Computed values

crystal & system & theory & remark & infrared intensity I_⊥ (per cell, field perpendicular to the surface plane) [km/mol] \\
\hline
a-SiO2 with 4.1 surface OH sites per nm² & band of the skeletal bend at N bonded to two C and Hf (mixed with the skeletal bend at Hf bonded to N and three O; one mode per cell) at the reacting site after the step (O)2Hf(NEtMe)2* + H2O → (O)2Hf(NEtMe)(OH)* + HNEtMe (earlier: Hf(NEtMe)4 binds at O-H and loses NEtMe as HNEtMe, then the grafted group loses NEtMe as HNEtMe to another O-H), A_cell = 1.5 nm² & r²SCAN+rVV10 & not checked against measurements; one small patch, and a learned potential made the glass; the product may have lower forms & 0.0 \\